{"formula": "amorphous InGaZnO4 (cooled at 3 K/ps)", "case": "O atom (bonded to 2 In and 1 Ga at 1.80 to 2.16 Å), defect-free, quenched sample 7", "xc": "r²SCAN with semicore states", "remark": "such values missed their lab check; a learned potential made the glass", "C_Q (e²qQ/h) of ¹⁷O [MHz]": 5.18}